Simulation summary

Formula & Space group & System & Method & Remark & Surface energy [J/m2] \\
\hline
Pb$_3$STe$_2$ & I4/mmm & (100) slab, t$_{film}$ = 11.1 Å & DFT-PBEsol & doubtful & 0.3 \\
ottemannite Sn$_2$S$_3$ & - & (010) slab, t$_{film}$ = 3.8 Å & DFT-PBEsol & - & 0.2 \\